First-principles data

Task: estimate the HISS result for NiRh2MgC (#123) ((110)-plane biaxial strain: -1.6%).
Answer: N(E) within ~0.2 eV of E_F 0.073 states/eV per atom, strain energy E_s 7.957 meV/atom and mean in-plane normal stress in the tension-positive convention -6.769 GPa